First-principles data

When K₂MgHgAs₂ (Ibam) is calculated with HSEsol, the computed least direct gap is 0.90 eV, the density is 4.74 g/cm³ and the energy above competing phases is 36 meV/atom.
When TbAlS3 (R3m) is calculated with HSE06 (remark: 4f levels left out), the computed least direct gap is 2.83 eV.
When CaCdBrF₃ (R3m) is calculated with HSE06, the computed least direct gap is 4.40 eV.
When Rb₃HgClF₄ (P4/mmm) is calculated with HSE06, the computed least direct gap is 4.35 eV.
When LaTh2O4N (R3m) is calculated with HSE06, the computed least direct gap is 4.18 eV.
When Ca2CdCl6 (C2/c) is calculated with HSE06, the computed least direct gap is 5.39 eV.
We ran r²SCAN on Ba2LaRuO6 (C2/m) and found that its computed least direct gap is 1.30 eV.
We ran HSE06 on TlScP2S7 (C2) and found that its computed least direct gap is 3.02 eV.
We ran PBE0 on NaClF₆ (C2/m) and found that its computed least direct gap is 5.56 eV, its density is 2.27 g/cm³ and its energy above competing phases is 108 meV/atom.
When KCaP (P-6m2) is calculated with HSEsol, the computed least direct gap is 0.81 eV, the density is 1.82 g/cm³ and the energy above competing phases is 277 meV/atom.
Experiment gives Li4SiO4 (P21/m) a density of 2.392 g/cm³. We ran HSE06 on Li₄SiO₄ (lithium orthosilicate) (P4̄2₁c) and found that its computed least direct gap is 7.15 eV, its density is 2.25 g/cm³ and its energy above competing phases is 54 meV/atom.
When KZrF5 (P4/mmm) is calculated with HSE06, the computed least direct gap is 8.16 eV, the density is 2.72 g/cm³ and the energy above competing phases is 43 meV/atom.
When AgCr₂Se₃Br (Ima2) is calculated with r²SCAN, the computed least direct gap is 0.83 eV.
We ran HSEsol on TlYP₂Se₆ (P2₁) and found that its computed least direct gap is 2.34 eV, its computed band gap with spin-orbit coupling is 2.06 eV, its density is 5.37 g/cm³ and its energy above competing phases is -38 meV/atom.
We ran HSE06 on TlInBr2 (Amm2) and found that its computed least direct gap is 2.13 eV.
When Li₆NBr₃ (Fm3̄m) is calculated with HSE06, the computed least direct gap is 3.55 eV.